1. GaTi₂N (P6₃/mmc), +1.6% strain along [11̄00], no Poisson relaxation: HISS+SOC calculated bandgap 0.00 eV
2. HfAl₂BaO₆ (R32): SCAN calculated bandgap 3.60 eV